First-principles data

MACE-MPA-0 (machine-learned potential) predicts that SiC [P63/mmc] has a ΔE (vs. R3m phase) of 895.2 meV atom⁻¹.